Compound & Symmetry & Case & Theory & Remark & Result \\
\hline
CsHgBrI2 & P21/m & (010) surface, 10.1 Å film & LDA & doubtful: it includes the strain energy of another functional's geometry & surface energy 0.1 J/m² \\
AgGaSe4Zn2 & Pm, no. 6 & tin replacing gallium (Sn_Ga), 1 out of 4 & r2SCAN+D3(BJ)-ATM & - & net spin moment of the cell 0.998 μB; largest spin moment on one atom 0.161 μB \\
In4PAs3 & Pmn21 & (100) surface, 6.4 Å film & HSE06 & - & ionization potential 5.4 eV \\
Al5As3GaSb3 & Pm, no. 6 & neutral missing antimony atom (V_Sb) (site 3 of 3), 24-atom simulation cell & HSE06 & doubtful & net spin moment of the cell 0.000 μB; largest spin moment on one atom 0.000 μB \\
Al2N6NbW3 & P1, no. 1 & neutral missing nitrogen atom (V_N) (site 4 of 4), 36-atom simulation cell, with respect to the elemental phases & r2SCAN & - & defect formation energy 2.0 eV \\
AuInNi4 & F-43m, no. 216 & tin replacing gold (Sn_Au), 1 out of 4 & rVV10 & not the ground state; doubtful & density of states within about 0.4 eV of the Fermi level 1.193 states/eV per atom \\
AsBeHSr & P4/nmm, no. 129 & neutral arsenic-on-beryllium antisite (As_Be), 32-atom simulation cell & revM06 & - & calculated gap between filled and empty levels 0.000 eV \\
Co3Rh2 & R-3m, no. 166 & - & PBEsol & - & volume 12 Å³ per atom \\
Ga4V2Zr & I4/mmm, no. 139 & tantalum replacing zirconium (Ta_Zr), 1 out of 4 & HSE06 & - & substitution energy 1.5 eV \\
GaIr3Y2(10-10) & P6_3/mmc, no. 194 & slab thickness = 14.2 Å & HSE06 & - & density of states within about 0.2 eV of the Fermi level 0.465 states/eV per atom \\
NiZnGa & Pmmm & neutral Ni vacancy, 36-atom cell, from the pure elements & SevenNet-0 (machine-learned potential) & - & defect formation energy 0.9 eV \\
Pb4GeTe5 & R-3m & - & r2SCAN & - & calculated band gap 0.9 eV \\